MgAl8O12(NO3)2 (P-3); r2SCAN+rVV10; shear modulus of elasticity 44 GPa; modulus of elasticity in tension 112 GPa
WIrGa (F-43m); r2SCAN; shear modulus of elasticity 86 GPa; modulus of elasticity in tension 231 GPa
HfZr5N5 (C2/m); r2SCAN; root mean square Fermi velocity 4.65 10⁵ m/s; plasma energy along the a direction 3.46 eV; unscreened plasma frequency along b 4.47 eV; unscreened plasma frequency along c 4.74 eV; ratio of the second-smallest to the smallest plasma frequency 1.4
ZnBe2S3 (Imm2); first-order quasi-harmonic phonons in HSE06 (with r2SCAN's k-mesh correction); V(300 K) from first-order QHA with HSE06 16.18 A^3/atom; fraction of the positive contribution to thermal expansion canceled by modes with negative Grüneisen parameters at 300 K (HSE06) 2 %